1. WMg$_2$B$_6$ (space group P6/mmm, No. 191), Zn-for-Mg substitution (Zn$_\text{Mg}$), 1 in 8: DFT-PBEsol ΔE$_{sub}$ 1.26 eV
2. BiSbSe$_3$ (space group R3m, No. 160), nanosheet, 3 layers: DFT-HSE06 (remark: doubtful) ionization potential 5.44 eV
3. ordered Hf$_{0.5}$Zr$_{0.5}$S$_2$ (space group C2/m, No. 12), nanosheet, 1 layer: vdW-DF2 calculated VBM–CBM gap 1.13 eV
4. w-BN (space group P6$_3$mc, No. 186), (11$\bar{2}$0) surface plane, 3.8 Å film: HSE06@PBE ionization potential 7.08 eV
5. ordered CdSe$_{0.5}$Te$_{0.5}$ (space group P3m1, No. 156), (11$\bar{2}$0) surface plane, 8.9 Å film: DFT-r2SCAN avg. NN distance r$_{NN}$ 2.661 Å, film thickness (nucleus to nucleus) 7.522 Å, minimum interatomic distance 2.585 Å
6. ordered InTe$_{0.5}$Se$_{0.5}$ (space group Cm, No. 8): PBE+D3(BJ) volume 32.4 A^3/atom
7. NiAs-type CrSb, (11$\bar{2}$0) surface plane, 5.9 Å film: DFT-PBEsol net spin moment 1.49 μ_B/atom
8. ZrSi$_2$ (space group Fddd, No. 70), Ge-for-Si substitution (Ge$_\text{Si}$), 1 in 24: DFT-PBEsol (remark: doubtful: it includes the strain energy of another functional's geometry) ΔE$_{sub}$ 0.09 eV